At the DFT (LDA) level, Sn3Ge5 (R3, #146) shows a mean density of states in a window of roughly ±0.4 eV centred on E_F of 0.335 states/eV per atom.

At the optB88-vdW level, orthorhombic WTe2 shows a mean density of states in a window of roughly ±0.4 eV centred on E_F of 0.288 states/eV per atom.

According to DFT (PBE), Mg substituting for In in InGa2P2Sb (P3m1) (1 in 4) has a mean density of states in a window of roughly ±0.4 eV centred on E_F of 0.128 states/eV per atom.

According to DFT (r2SCAN), Ta3Nb2Si5 (Immm, #71) has a mean density of states in a window of roughly ±0.4 eV centred on E_F of 0.565 states/eV per atom.